At the r2SCAN level, ZrNiPtIn [F-43m] shows a single-crystal elastic constant C11 of 187 GPa, a single-crystal elastic constant C12 of 152 GPa and a single-crystal elastic constant C44 of 58.8 GPa.

At the r2SCAN+rVV10 level, BaSn3S6 [P21/m] shows a formation enthalpy of -0.88 eV atom⁻¹.